Calculated properties

ZnSnO₃ (amorphous), reaction Sn-O + H2 → Sn-H + H-O of one molecule with one Sn-O bond, representative Sn–O bond of 2.18 Å, attacked Sn 6-coordinated by O, leaving O bonded to 1 Zn and 2 Sn at 96° and 118° to the bond, product state | r2SCAN+rVV10 (remark: a learned potential made the glass; reducing the cations instead may be far more favourable; the molecule falls apart with no barrier) | Bader charge on the attacked Sn atom 2.29 e | AIM charge on the departing oxygen atom -1.31 e | Bader charge q of the attacking H from the incoming molecule -0.29 e | transferred-H Bader charge 0.63 e
SnO₂ (amorphous), reaction Sn-O + H2O → Sn-OH + H-O of one molecule with one Sn-O bond, state: product, site: one 2.05 Å bond selected for low TS energy, attacked Sn neighbours: 5 O, leaving O neighbours: 3 Sn, angles to the bond at O: 106°, 126° | r2SCAN+rVV10 (remark: a learned potential made the glass; other bonds change too; the attacked bond doesn't fully break) | Bader charge on the attacked Sn atom 2.53 e | AIM charge on the departing oxygen atom -1.31 e | Bader charge of the oxygen from the molecule -1.32 e | transferred-H Bader charge 0.67 e